First-principles data

Task: estimate the optB88-vdW//rev-vdW-DF2 result for the reaction Hf(MeCp)(NH3)* → Hf(NH3)* + (MeCp)* on Hf/N-terminated HfN(100) (remark: the same calculation in rev-vdW-DF2 missed its lab check; the saddle has no imaginary mode on a rigid slab; DFT didn't follow the whole path).
Answer: intrinsic activation energy of the surface step, from the adsorbed reactant 1.14 eV

Task: estimate the DD-r2SCAN result for the Ba_Hf–H_i center in monoclinic HfO2 in P21/c (total magnetization (μB): 1 for q = 0, 0 for q = -1, metastable minimum for q = -1) (remark: one charge is never the lowest (negative U); such values missed their lab check).
Answer: energy released on relaxing charge state 0 from the equilibrium geometry of charge state -1 to its own 1.31 eV, Huang–Rhys factor S for relaxation in charge state 0 from the geometry of charge state -1 56, accepting-mode phonon energy ħΩ for charge state 0, along the 0/-1 configuration coordinate 20 meV, energy released on relaxing charge state -1 from the equilibrium geometry of charge state 0 to its own 1.71 eV, Huang–Rhys factor S for relaxation in charge state -1 from the geometry of charge state 0 70 and accepting-mode phonon energy ħΩ for charge state -1, along the 0/-1 configuration coordinate 21 meV